Calculated properties

| formula | symmetry | theory | E_B of the lowest-lying direct exciton [eV] | photon energy of the first optically allowed exciton resonance [eV] | index of refraction at 589 nm (excitons included) |
|---|---|---|---|---|---|
| Na2PbSe2O8 | R-3m | HSE06+BSE | 1.466 | 4.097 | 1.969 |